corundum (Al₂O₃), Pt interstitial, most stable configuration of each charge state / r2SCAN meta-GGA (remark: not checked against measurements) / transition level above valence band (+1/0) 3.16 eV / pressure coefficient of the transition level's height above the valence band (+1/0) 21 meV/GPa / pressure coefficient of the transition level's depth below the conduction band (+1/0) 28 meV/GPa
an adatom of Ti on free-standing monolayer 1T-ZrS2 / HSE06 hybrid DFT (remark: such values missed their lab check) / transition level above valence band (0/-1) 1.93 eV / transition level below conduction band (0/-1) 0.12 eV / transition level relative to the vacuum level (0/-1) -5.17 eV / transition level above valence band (-1/-2) 2.22 eV / transition level below conduction band (-1/-2) -0.16 eV / transition level relative to the vacuum level (-1/-2) -4.89 eV
zinc-blende SeZn (F-43m, No. 216), H dopant on a Se site / HSE06 hybrid DFT (remark: the host's gap may be too narrow; this method missed its lab check) / transition level above valence band (+1/-1) 2.04 eV / transition level below conduction band (+1/-1) 0.38 eV
A-type La₂O₃, Mo dopant on a La site / HSE06 hybrid DFT (remark: less sure for a partly filled d or f shell; r2SCAN misplaces the host's 4f levels; the host's gap may be too narrow) / transition level above valence band (-1/-2) 4.32 eV / transition level below conduction band (-1/-2) 0.95 eV
Si2N2O (Cmc21), Mn on Si's site, in its lowest form at each charge / r2SCAN meta-GGA (remark: not checked against measurements) / transition level above valence band (0/-1) 1.97 eV / pressure coefficient of the transition level's height above the valence band (0/-1) 41 meV/GPa / pressure coefficient of the transition level's depth below the conduction band (0/-1) 25 meV/GPa
an adatom of Hf on free-standing monolayer 1T-SnS2 / HSE06 hybrid DFT (remark: depends on the cell's size; the same atoms are lower as another defect; a charge is only barely stable; such values missed their lab check) / transition level above valence band (0/-1) 2.34 eV / transition level below conduction band (0/-1) 0.19 eV / transition level relative to the vacuum level (0/-1) -5.11 eV
HfSiO4 (I41/amd), interstitial Al / DD-RSH-CAM (remark: a lower state may be missing; the guest may have taken a host atom's site; this method missed its lab check) / transition level above valence band (+1/-1) 6.81 eV / transition level below conduction band (+1/-1) 2.05 eV
monoclinic O₂Zr, Mn dopant on a Zr site / r2SCAN with HSE06 band edges (remark: less sure for a partly filled d or f shell; a charge may not be stable; the host's gap may be too narrow; this method missed its lab check) / transition level above valence band (+1/0) 0.70 eV / transition level below conduction band (+1/0) 4.51 eV
wurtzite AlN (P6₃mc, No. 186), H interstitial next to a Ge dopant on an Al site, most stable configuration of each charge state / r2SCAN meta-GGA (remark: the pair may not be bound; not checked against measurements) / transition level above valence band (+2/0) 2.08 eV / pressure coefficient of the transition level's height above the valence band (+2/0) -9 meV/GPa / pressure coefficient of the transition level's depth below the conduction band (+2/0) 51 meV/GPa
substitutional Ta on the Pt site in freestanding 1T-PtSe₂ monolayer / dielectric-dependent range-separated hybrid r2SCAN (remark: such values missed their lab check) / transition level above valence band (+1/0) 1.34 eV / transition level below conduction band (+1/0) 1.13 eV / transition level relative to the vacuum level (+1/0) -5.10 eV / transition level above valence band (0/-1) 2.19 eV / transition level below conduction band (0/-1) 0.28 eV / transition level relative to the vacuum level (0/-1) -4.25 eV
interstitial Au atom in hydrogenated amorphous silicon containing 10 at.% hydrogen, mean over the most stable site of each cell / HSE06 on r2SCAN geometries (remark: not checked against measurements; a learned potential made the glass) / transition level above valence band (+1/-1) 0.71 eV
diamond-cubic Ge (Fd-3m), Mg on Ge's site, in its lowest form at each charge / HSE06 hybrid DFT / transition level above valence band (-1/-2) 0.19 eV / pressure coefficient of the transition level's height above the valence band (-1/-2) 7 meV/GPa / pressure coefficient of the transition level's depth below the conduction band (-1/-2) 43 meV/GPa [experiment: Ge (Fd-3m): defect level above the valence band 0.03585 eV (for Mg, neutral double acceptor, optical absorption and/or photoconductivity)]
ordered Hf₀.₅Zr₀.₅O₂ (Cmmm, No. 65), Y dopant on a Hf site / HSE06 hybrid DFT (remark: a lower state may be missing; a charge may not be stable; the carriers may be the host's own; the host's gap may be too narrow; not checked against measurements) / transition level above valence band (+1/0) 0.31 eV / transition level below conduction band (+1/0) 5.01 eV
α-GaN, Ba dopant on a Ga site / HSE06 hybrid DFT (remark: the host's gap may be too narrow; not checked against measurements) / transition level above valence band (+1/0) 0.48 eV / transition level below conduction band (+1/0) 2.73 eV / transition level above valence band (0/-1) 1.02 eV / transition level below conduction band (0/-1) 2.20 eV
B-Ta2O5 (C2/c), interstitial Cr / DD-RSH-CAM (remark: a lower state may be missing; less sure for a partly filled d or f shell; a charge may not be stable; this method missed its lab check) / transition level above valence band (+4/+3) 1.12 eV / transition level below conduction band (+4/+3) 4.53 eV
α-GeTe, Fe dopant on a Ge site / r2SCAN+rVV10 with HSE06 band edges (remark: spin-orbit coupling matters here, and is left out; less sure for a partly filled d or f shell; this method missed its lab check) / transition level above valence band (0/-1) 0.48 eV / transition level below conduction band (0/-1) 0.23 eV
monoclinic HfO₂, Rh interstitial, spin-polarized, total moment 0 μB at charge state +3 and 1 μB at charge state +2 / HISS (remark: an unsure charge correction; this method missed its lab check) / transition level above valence band (+3/+2) 1.74 eV / transition level below conduction band (+3/+2) 4.83 eV
ordered In₀.₇₅Al₀.₂₅As (P-43m, No. 215), Co interstitial, atomically ordered alloy / HSE06 hybrid DFT (remark: a lower state may be missing; spin-orbit coupling matters here, and is left out; less sure for a partly filled d or f shell; a charge may not be stable; this method missed its lab check) / transition level above valence band (+2/+1) 0.28 eV / transition level below conduction band (+2/+1) 0.76 eV
Cu interstitial in a-TiO₂, mean over the most stable site of each cell / DD-PBE0 on r2SCAN geometries (remark: not checked against measurements; a learned potential made the glass) / transition level above valence band (+2/+1) 2.58 eV
substitutional B on the S site in freestanding 1T-HfS₂ monolayer / r2SCAN+rVV10 + spin-orbit coupling (remark: a shallow level, mostly set by the cell's size; depends on the cell's size; such values missed their lab check) / transition level above valence band (+1/0) 1.31 eV / transition level below conduction band (+1/0) 0.25 eV / transition level relative to the vacuum level (+1/0) -5.33 eV
O₄SiZr (I4₁/amd, No. 141), P dopant on a Si site, most stable configuration of each charge state / HSE06 hybrid DFT (remark: not checked against measurements) / transition level above valence band (+1/-1) 5.66 eV / pressure coefficient of the transition level's height above the valence band (+1/-1) 22 meV/GPa / pressure coefficient of the transition level's depth below the conduction band (+1/-1) 6 meV/GPa
diamond cubic Si (Fd-3m), Sn on Si's site next to a vacancy of Si, net spin 2 μB at charge 0 and 1 μB at charge -1 / HISS (remark: it has rearranged away from the named sites; the spin is unsure; this method missed its lab check) / transition level above valence band (0/-1) 0.93 eV / transition level below conduction band (0/-1) 0.48 eV
tetragonal BaTiO3 (P4mm), interstitial Cu / HSE06 hybrid DFT (remark: the perfect host is probably unstable at 0 K; a lower state may be missing; less sure for a partly filled d or f shell; the host's gap is unsure; this method missed its lab check) / transition level above valence band (+3/+2) 0.96 eV / transition level below conduction band (+3/+2) 2.40 eV / transition level above valence band (+2/+1) 2.61 eV / transition level below conduction band (+2/+1) 0.76 eV
alpha-quartz SiO2 (P3221), Au on Si's site, net spin 1 μB at charge 0 and 0 μB at charge -1 / r2SCAN meta-GGA (remark: this method missed its lab check) / transition level above valence band (0/-1) 1.67 eV / transition level below conduction band (0/-1) 4.94 eV